formula; symmetry; system; functional; remark; result
monoclinic LaPd4Al3 intermetallic; C2/m, No. 12; -; PET-OMat-S (machine-learned potential); -; volume 18 Å³/atom
orthorhombic yttrium chromium nickel germanide Y2CrNiGe4; Amm2, No. 38; -; DFT-PBEsol; not the ground state; "longitudinal speed of sound in a polycrystal 4.447 km/s; transverse speed of sound in a polycrystal 1.967 km/s; elastic Debye temperature 251.6 K"
tetragonal HfTiNbGa intermetallic; P4mm, No. 99; at the lattice parameters of HfTiNbSn; r²SCAN+SOC; -; "density of states within about 0.2 eV of the Fermi level 1.083 states/eV per atom; mean Fermi velocity 3.186 10⁵ m/s"
orthorhombic Cd3Se2Te3Zn2; Imm2, No. 44; -; Stillinger-Weber (force field); -; volume 29 Å³/atom
SnMoSSe3; Pm; -; rVV10; -; volume 25 Å³/atom
tetragonal FeAg8 intermetallic; I4/mmm, No. 139; -; SevenNet-0 (machine-learned potential); -; volume 18 Å³/atom
monoclinic MnFe2Ni8 intermetallic; C2/m, No. 12; +2.4% [100] uniaxial strain; DFT-PBEsol; -; "lattice constant a 12.90 Å; lattice constant b 3.453 Å; lattice constant c 5.541 Å; density 8.885 g/cm³; mean distance to the nearest neighbour 2.447 Å; shortest distance from Fe to its first shell of neighbours 2.435 Å"
orthorhombic Mn2Hg5Ga intermetallic; Pbam, No. 55; -; DFT-PBEsol; "not the ground state; without LO-TO splitting"; highest zone-center phonon 249 cm-1